Simulation summary

crystal	symmetry	system	functional	remark	result
Ge	Fd-3m	Ge vacancy at the Lomer edge dislocation, Burgers vector 1/2⟨110⟩, line along ⟨110⟩, glide plane (001), core structure: 5/7 ring, one defect per 16.1 Å of line	dielectric-dependent r2SCAN hybrid on r2SCAN geometries	the same calculation in r2SCAN missed its lab check in Si; an electronic state is unsure; the crystal between the cell's cores is strongly sheared	Eb to the dislocation (q = 0, Eb > 0 attractive) 1.38 eV
Si	Fd-3m	As_Si at a Lomer edge dislocation, Burgers vector 1/2⟨110⟩, line along ⟨110⟩, glide plane (001), core structure: 5/7 ring, one defect per 15.4 Å of line	DFT (r2SCAN)	this method missed its lab check; the crystal between the cell's cores is strongly sheared	Eb to the dislocation (Eb > 0 attractive), EF − E_VBM = 0.21 eV 0.32 eV; Eb to the dislocation (Eb > 0 attractive), EF − E_VBM = 0.54 eV 0.32 eV
GaN	P63mc	interstitial Mg at the perfect basal screw dislocation, Burgers vector 1/3⟨11-20⟩, line along ⟨11-20⟩, core structure: shuffle set, in the middle of a six-membered ring, one defect per 12.7 Å of line	HSE06 on r2SCAN geometries	the same calculation in r2SCAN missed its lab check in Si	binding energy to the dislocation (positive = attractive) for a mid-gap Fermi level, charge state 0 at the core and +2 in the bulk 1.51 eV; Eb to the dislocation (q = +2, Eb > 0 attractive) 1.33 eV
Au	Fm-3m	Au-site W impurity at the 60° dislocation (b = 1/2⟨110⟩), dislocation with b = 1/2⟨110⟩ lying along ⟨110⟩ in the (111) slip plane, defect–image distance 8.7 Å along the line	r2SCAN on PBEsol geometries	this method missed its lab check in other metals; relaxed with another moment than this method's; only the best place tried, as it's hardly bound or is repelled	binding energy to the dislocation (positive = attractive) -0.02 eV
GaAs	F-43m	S_As substitutional defect in the As core of a 60° full dislocation, Burgers vector 1/2⟨110⟩, line along ⟨110⟩, glide plane (111), core structure: glide set, with a 5/7 ring and a single period, one defect per 16.0 Å of line	dielectric-dependent r2SCAN hybrid on r2SCAN geometries	the same calculation in r2SCAN missed its lab check in Si; includes the potential of a charged line, which depends on the cell	Eb to the dislocation (q = +1, Eb > 0 attractive) 0.60 eV
Ir	Fm-3m	helium interstitial at an edge dislocation with Burgers vector b = 1/2⟨110⟩, dislocation with b = 1/2⟨110⟩ lying along ⟨112⟩ in the (111) slip plane, defect–image distance 9.4 Å along the line	DFT (PBEsol)	the same calculation in r2SCAN missed its lab check in other metals	binding energy to the dislocation (positive = attractive) 3.08 eV
Cu	Fm-3m	nitrogen interstitial at an edge dislocation with Burgers vector b = 1/2⟨110⟩, dislocation with b = 1/2⟨110⟩ lying along ⟨112⟩ in the (111) slip plane, defect–image distance 8.7 Å along the line	DFT (PBEsol)	the same calculation in r2SCAN missed its lab check	binding energy to the dislocation (positive = attractive) 0.44 eV
AlN	P6_3mc	gallium on the aluminum sublattice at a threading edge dislocation with b = 1/3⟨11-20⟩, Burgers vector 1/3⟨11-20⟩, line along [0001], glide plane (1-100), core structure: 4 ring, one defect per 10.0 Å of line	dielectric-dependent r2SCAN hybrid on r2SCAN geometries	the same calculation in r2SCAN missed its lab check in Si; the clean core has a lower form, which was corrected for; the core shifts or is rebuilt, so it depends on the defects' spacing	Eb to the dislocation (q = 0, Eb > 0 attractive) 0.38 eV
GaP	F-43m	Ge_P at the perfect screw dislocation, Burgers vector 1/2⟨110⟩, line along ⟨110⟩, core structure: glide set, reconstructed with a double period, one defect per 15.4 Å of line	dielectric-dependent r2SCAN hybrid on r2SCAN geometries	the same calculation in r2SCAN missed its lab check in Si	Eb to the dislocation (q = -1, Eb > 0 attractive) 0.72 eV
SiC	P6_3mc	substitutional O on the C site at the Si core of the basal 30° Shockley partial dislocation, 4H polytype, Burgers vector 1/3⟨1-100⟩, line along ⟨11-20⟩, glide plane (0001), core structure: glide set, with its core atoms paired along the line, one defect per 12.3 Å of line	HSE06 on r2SCAN geometries	the same calculation in r2SCAN missed its lab check in Si	binding energy to the dislocation (positive = attractive) for a mid-gap Fermi level, charge state +1 at the core and +2 in the bulk 0.48 eV; Eb to the dislocation (q = +2, Eb > 0 attractive) 0.47 eV; Eb to the dislocation (q = +1, Eb > 0 attractive) 1.03 eV; Eb to the dislocation (q = 0, Eb > 0 attractive) 1.72 eV
Mo	Im-3m	substitutional Nb on the Mo site at the 1/2⟨111⟩ screw dislocation, 1/2⟨111⟩ dislocation, line along ⟨111⟩, one defect every 8.1 Å along the dislocation	r2SCAN on PBEsol geometries	this method missed its lab check in other metals; only the best place tried, as it's hardly bound or is repelled	binding energy to the dislocation (positive = attractive) 0.03 eV
W	Im-3m	interstitial Cl at the 1/2⟨111⟩ screw dislocation, Burgers vector 1/2⟨111⟩, line along ⟨111⟩, one defect per 8.2 Å of line	r2SCAN on PBEsol geometries	this method missed its lab check	binding energy to the dislocation (positive = attractive) 4.14 eV